Calculated properties

PBEsol gives transport of a substitutional P atom with an accompanying vacancy on the Al sublattice along the Σ3 (111)[11̄0] symmetric tilt grain boundary of CsCl-prototype IrAl (remark: not checked against measurements) a ΔE_seg (reference: same defect in bulk IrAl, negative = segregation favored) of -0.50 eV.